Computed values

With LDA (SIESTA, on a learned potential's structure, single-ζ), we obtain for a Σ7(123) grain boundary in Mo with S for its roomy atom a RA of 0.9132 fΩ m². Calculations on a Σ5(210) grain boundary in Cu with S in hole 1, in a 2-fold cell with LDA (SIESTA, unrelaxed, minimal basis) yield a RA of 0.6727 fΩ m². With LDA (SIESTA, unrelaxed, basis: double-ζ polarised), we obtain for the iridium grain boundary with Σ7 misorientation and boundary plane (123) a RA of 0.6583 fΩ m². Calculations on a Σ11(332) grain boundary in Cu with LDA (SIESTA, on a learned potential's structure, single-ζ) yield a RA of 0.1719 fΩ m². Calculations on the (510) Σ13 coincidence-site-lattice boundary of tungsten with an interstitial boron atom in hole 1 with r2SCAN (CP2K, on a learned potential's structure) yield a RA of 1.018 fΩ m². With LDA (SIESTA, unrelaxed, basis: double-ζ polarised, transmission mesh ang: 130), we obtain for the O-doped Ru (10-11) GB (interstitial site 3) a RA of 0.693 fΩ m². With LDA (CP2K, unrelaxed, minimal basis), we obtain for a Σ5(210) grain boundary in Cu, second form, with C in hole 1, in a 2-fold cell a RA of 0.3223 fΩ m². Calculations on a Σ3 (110) twist boundary in molybdenum with interstitial oxygen at position 3 with LDA (SIESTA, unrelaxed, basis: double-ζ polarised, transmission mesh ang: 130) yield a RA of 0.9377 fΩ m². With LDA (SIESTA, unrelaxed, minimal basis), we obtain for the Ir Σ11(113) grain boundary with O at interstitial site 1 a RA of 0.2424 fΩ m². Calculations on the Mo Σ11(113) grain boundary with C at interstitial site 1 with r2SCAN (our DFT code, on a learned potential's structure) yield a RA of 0.9309 fΩ m². Calculations on a (10-11) grain boundary in Ru with S in hole 2 and S for its roomy atom, in a 2-fold cell with r2SCAN (our DFT code, on a learned potential's structure) yield a RA of 0.8374 fΩ m². Calculations on Mo Σ13(510) GB (×2 cell) + S_i (site 1) + O_i (site 2) with r2SCAN (our DFT code, on a learned potential's structure) yield a RA of 0.8764 fΩ m². Calculations on a Σ9(221) grain boundary in Rh with LDA (SIESTA, unrelaxed, basis: double-ζ polarised) yield a RA of 0.3933 fΩ m². With r2SCAN (CP2K, on a learned potential's structure), we obtain for a (10-15) grain boundary in Ru with its roomy atom taken out a RA of 0.7674 fΩ m². With r2SCAN (our DFT code, on a learned potential's structure), we obtain for a (10-11) boundary between ruthenium grains with C inserted in cavity 1 and O in cavity 2 a RA of 0.9289 fΩ m². Calculations on a Σ3(112) grain boundary in W with C in hole 1, in a 2-fold cell with LDA (CP2K, unrelaxed, minimal basis) yield a RA of 0.4667 fΩ m².